[r2SCAN+rVV10] rutile TiO2/SnO2 (100) superlattice, (m, n) = (7, 1) cation layers, stress σ = 0, space group P2/m (remark: not checked against measurements; the rutile cell can't hold a distortion that may lower it): Sn-site ECoN = 6, maximum displacement of tin atoms from their ideal sites = 0.00 Å, maximum displacement of oxygen atoms from their ideal sites = 0.11 Å